First-principles data

Compound  Space group  Functional  Result  measured
MgGe₂O₅  No. 15  r2SCAN + spin-orbit coupling  magnitude of the valence-band spin splitting 0.00 meV; k-linear spin-splitting coefficient of the valence band 0.00 eV Å; CB spin splitting 0.00 meV; spin-splitting coefficient α_CB 0.00 eV Å  -
La₅Pd₂Au₂  No. 64  r²SCAN  EFG V_zz (Pd) 6.57 ×10²¹ V/m²; EFG asymmetry parameter η at the Pd site 0.40; absolute value of eQV_zz/h at the palladium nucleus 105 MHz; highest-frequency Pd NQR line 30.5 MHz  -
epsilon-TaN  No. 189  r²SCAN  Fermi-level DOS including spin-orbit effects 0.08 per eV per atom; E_coh with spin-orbit coupling 7.50 eV atom⁻¹  cohesive energy = 7.8 eV per atom (hexagonal, atomization enthalpy at 298 K, thermochemical cycle)
Ca₂CuRuO₆  No. 5  r²SCAN  NN Ru–O separation 1.92 Å; NN Cu–O separation 1.97 Å; NN Ca–O separation 2.29 Å  -
Ac₂AgO₄  No. 139  r²SCAN  daylight transmittance of a 10 nm film 94 %; hyperbolic window width 1.29 eV; mean imaginary part of the interband dielectric function from 800 to 2500 nm 0.29  -
Ni₂CuZn₉  No. 2  r²SCAN  σ_abs/V for a small spherical nanoparticle in water at λ = 400–700 nm 13 μm²/μm³; σ_abs/V for a small spherical nanoparticle in water at λ = 700–1350 nm 5.1 μm²/μm³  -
Ba₃La₂PuTe₆  No. 12  r2SCAN+rVV10  saturation magnetic polarisation J_s 0.16 T; degree of spin polarisation at the Fermi energy 21 %  -
BaZnCoF₆  No. 15  r2SCAN+U  EFG V_zz (Ba) -6.03 ×10²¹ V/m²; EFG asymmetry parameter η at the Ba site 0.03; absolute value of eQV_zz/h at the barium nucleus 34.4 MHz; highest-frequency Ba NQR line 17.2 MHz; EFG V_zz (Zn) -0.35 ×10²¹ V/m²; EFG asymmetry parameter η at the Zn site 0.58  -
Na₂GeSe₃  No. 14  r2SCAN+rVV10  mean atomic volume 25.9 Å³ per atom  -
Cs2SrPuO4  P2/m  r2SCAN+U  per-atom electron population of the occupied O(2p) states 5.0; band center ε_2p − E_VBM of occupied O states -2.08 eV  -
CuTe2  P-3m1  r2SCAN+rVV10  avg. Bader vol. (Cu) 13.5 Å^3; avg. Bader vol. (Te) 28.1 Å^3  -
V3SCl7  Cm  r2SCAN+U+rVV10 shifted to the HSE06 gap  RI at 589 nm (29° from the c axis) 2.06; principal refractive index at 589 nm (30° from a) 2.22; real part of the refractive index for E ∥ b at 589 nm 2.39  -
Mn₂Co₂IrPtAl₂  No. 115  r²SCAN  K_0 193 GPa  -
Mg₆PdIn₃  No. 11  r²SCAN  Pd 4d projected DOS at the Fermi level (states/eV per Pd atom) 0.12; In 5s projected DOS at the Fermi level (states/eV per In atom) 0.10; In 5p projected DOS at the Fermi level (states/eV per In atom) 0.46  -
BaAuAl₂Si  No. 107  r²SCAN  reflection dip wavelength λ_dip 740 nm; minimum reflectance of the dip 42 %  -
Rb₂VCl₅F  No. 107  HSE06  calculated minimum direct energy gap 2.73 eV  -